formula & system & functional & remark & desorption energy of the gas-phase product [eV] \\
\hline
Si₃N₄ (amorphous, surface NH₂: 4.3 nm⁻², surface NH: 4.3 nm⁻²) & etch step (*N)2SiF2 + HF(g) + NH3(g) → (*N)SiF3 + *NH + NH3(g) (HF breaking the Si-N back bond, with NH3 as the proton's relay; once the site has reacted with 1 HF), 1.16 nm² slab cell, reaction at the Si with starting bonds of 1.59 and 1.60 Å to F and 1.71 and 1.73 Å to N, of which the 1.71 Å one is cleaved & HSE06-D3(BJ)//r2SCAN+rVV10 & not checked against measurements; a better way to the gas may need less; its edge-sharing tetrahedra may be unusually reactive; one patch of a glass that a learned potential made; one site of one small amorphous model; the surface is metastable, as it has a lower form & 0.28 \\